V2MnCo (P4/mmm) by vdW-DF-cx => density of states within about 0.2 eV of the Fermi level 1.002 states/eV per atom, mean Fermi velocity 2.373 10⁵ m/s, spin polarisation near the Fermi level 26.13 %, largest spin moment on one atom 0.911 μB
orthorhombic Ta2AsP (Imm2, orthorhombic) by GGA-PBE => density of states within about 0.2 eV of the Fermi level 0.139 states/eV per atom
tetragonal ScCd2VO6 (P4/mmm, tetragonal) by PBE+U (remark: doubtful) => density of states within about 0.2 eV of the Fermi level 0.016 states/eV per atom
hexagonal CuCd4As3 (P-6m2, hexagonal), at 0.5 GPa by LDA => density of states within about 0.2 eV of the Fermi level 0.336 states/eV per atom
hcp La (P63/mmc), +1.6% biaxial strain in the (0001) plane, other dimensions held by BLYP => density of states within about 0.2 eV of the Fermi level 2.216 states/eV per atom, energy relative to the unstrained cell 4.287 meV/atom, mean in-plane stress, positive in tension 0.896 GPa
Sn3Si2Ge5 (R3m), +1.6% uniaxial strain along [0001] by r²SCAN => density of states within about 0.2 eV of the Fermi level 0.047 states/eV per atom, energy relative to the unstrained cell 2.580 meV/atom, uniaxial stress, positive in tension 1.975 GPa
TaVSe5 (Pm) by GGA-PBE => density of states within about 0.2 eV of the Fermi level 0.699 states/eV per atom, spin polarisation near the Fermi level 39.14 %, largest spin moment on one atom 0.931 μB
trigonal RuCoNiGe6 (P3m1, trigonal) by GGA-PBE => density of states within about 0.2 eV of the Fermi level 0.451 states/eV per atom
RbBiO3 (Pm-3m), -2.4% uniaxial strain along [110] by GGA-PBEsol => density of states within about 0.2 eV of the Fermi level 0.413 states/eV per atom, energy relative to the unstrained cell 4.577 meV/atom, uniaxial stress, positive in tension -3.897 GPa
trigonal CdSiP2 (P3m1, trigonal) by LDA => density of states within about 0.2 eV of the Fermi level 0.334 states/eV per atom, mean Fermi velocity 4.036 10⁵ m/s
C15 ZrCo2 (Fd-3m), no spin by GGA-PBE => density of states within about 0.2 eV of the Fermi level 1.310 states/eV per atom, energy relative to the ferromagnetic start 0.31 meV per Co atom
tetragonal CoPd (P4/mmm, tetragonal) by AM05 => density of states within about 0.2 eV of the Fermi level 1.250 states/eV per atom, mean Fermi velocity 3.203 10⁵ m/s, spin polarisation near the Fermi level -76.74 %, largest spin moment on one atom 1.869 μB [measured: CoPd (phase not stated): ordered moment 2 μB (for Co, neutron diffraction)]
monoclinic BiTaSe4 (P2/m, monoclinic) by PBE+D3(BJ) => density of states within about 0.2 eV of the Fermi level 0.175 states/eV per atom
tetragonal BaAl4 (I4/mmm, tetragonal), +4.5% biaxial strain in the (001) plane by r²SCAN => density of states within about 0.2 eV of the Fermi level 0.320 states/eV per atom, energy relative to the unstrained cell 25.33 meV/atom, mean in-plane stress, positive in tension 3.416 GPa
cubic Li2AgAl (F-43m, cubic), on the lattice of Li2AgSn by LDA => density of states within about 0.2 eV of the Fermi level 0.351 states/eV per atom, mean Fermi velocity 9.470 10⁵ m/s
Cd2AsCl (R-3m), at 6 GPa by GGA-PBE => density of states within about 0.2 eV of the Fermi level 0.200 states/eV per atom, mean Fermi velocity 6.189 10⁵ m/s
monoclinic TiPdPt2Si3Ge (Pm, monoclinic), -2.25% uniaxial strain along [001] by GGA-PBEsol => density of states within about 0.2 eV of the Fermi level 0.526 states/eV per atom, energy relative to the unstrained cell 3.326 meV/atom, uniaxial stress, positive in tension -2.979 GPa
orthorhombic BaZrTe6 (Amm2, orthorhombic) by PBE+D3(BJ) => density of states within about 0.2 eV of the Fermi level 0.391 states/eV per atom
trigonal CoCuAl (P3m1, trigonal) by GGA-PBEsol => density of states within about 0.2 eV of the Fermi level 0.873 states/eV per atom, mean Fermi velocity 2.590 10⁵ m/s, spin polarisation near the Fermi level -43.04 %, shear modulus (Hill average) 59.55 GPa, Young's modulus (Hill average) 157.9 GPa, elastic constant C11 245.4 GPa
monoclinic PdNi3Si4 (Pm, monoclinic) by r²SCAN => density of states within about 0.2 eV of the Fermi level 0.254 states/eV per atom
monoclinic PtPdSi2 (P2_1/m, monoclinic), +2.4% uniaxial strain along [001], other dimensions held by GGA-PBE => density of states within about 0.2 eV of the Fermi level 0.273 states/eV per atom
tetragonal Zr2AgIn (P4mm, tetragonal), on the lattice of Ti2AgIn by r2SCAN+SOC => density of states within about 0.2 eV of the Fermi level 0.668 states/eV per atom, mean Fermi velocity 3.763 10⁵ m/s
tetragonal CaCo2Ge2 (I4/mmm, tetragonal), on the lattice of CaPd2Ge2 by r²SCAN => density of states within about 0.2 eV of the Fermi level 0.651 states/eV per atom, spin polarisation near the Fermi level -19.97 %, largest spin moment on one atom 0.901 μB
cubic AgAlGe (F-43m, cubic) by r²SCAN => density of states within about 0.2 eV of the Fermi level 0.191 states/eV per atom, mean Fermi velocity 8.009 10⁵ m/s, elastic constant C11 86.58 GPa, elastic constant C12 71.19 GPa, elastic constant C44 -3.93 GPa